DFT results

intermediate in aqueous OH⁻ etching of the Si-C bond of the organosilicate low-k model cluster Si(OH)3-CH3, no further explicit waters, etchant at 1 mol/L, associative path; at this point: adduct
functional: B3LYP-D4/C-PCM
interatomic distance r(Si-C) for the bond to the departing group: 1.891 Å

transition state of the gas-phase silylation Ru(CH2CHCH2)2(cod) + Si2H6 → Ru(CH2CHCH2)(SiH3)(cod) + SiH3CH2CHCH2, singlet path; cod: 1,5-cyclooctadiene
functional: ωB97X-D3(BJ)
Si···C separation in the nascent bond: 1.92 Å
forming-bond Si-C Mayer BO: 0.99

second transition state in the aqueous cleavage of the Si-C bond of Si(OH)3-CF3 (a cluster model of a low-k film, as made or after a plasma) by HF, 3 further explicit waters, etchant at 1 mol/L, associative path; at this point: Si-C breaks and 3 H transfers
functional: B3LYP-D4/C-PCM
interatomic distance r(Si-C) for the bond to the departing group: 2.929 Å
abs(ν_imag): 156 cm^-1

second transition state in the aqueous cleavage of the Si-C bond of Si(OSiH3)2(OH)-CH3 (a cluster model of a low-k organosilicate) by water (helped by ethylenediamine), 3 further explicit waters, etchant at 1 mol/L, associative path; at this point: Si-C breaks and H transfer
functional: B3LYP-D4/C-PCM
interatomic distance r(Si-C) for the bond to the departing group: 2.559 Å
abs(ν_imag): 906 cm^-1

the transition state of the gas-phase protolysis SiH2ClCH3 + H2 → SiH3Cl + CH4, singlet path
functional: ωB97X-D3(BJ)
r(Si–C) for the bond being broken: 2.14 Å
order of the breaking silicon-carbon bond from Mayer analysis: 0.59
length of the breaking H–H bond: 1.20 Å
MBO of the breaking H–H bond: 0.29
Si···H separation in the nascent bond: 1.66 Å
forming-bond Si-H Mayer BO: 0.57

protolytic elimination of CH4 from SiH(CH3)2(NH2) + NH3 to form SiH(CH3)(NH2)2 in the gas phase
functional: ωB97X-D3(BJ)
length of the first reactant's silicon–carbon bond undergoing reaction: 1.87 Å
first-reactant Mayer bond order for the Si–C bond that undergoes reaction: 1.12
Hirshfeld charge of Si in the first reactant: 0.39 e
H–N bond length (reacting bond, second reactant): 1.01 Å
Mayer's bond order for the reacting hydrogen-nitrogen bond in the second-listed reactant: 1.00